DFT results

Task: estimate the HSE result for Ga-site Ca next to Ga-site Ca in GaN (charge state -1, total spin 1/2, point group approx. Cs).
Answer: net spin on all the Ca atoms 0.05 electrons, net spin on all the Ga atoms -0.01 electrons and net spin on all the N atoms 0.96 electrons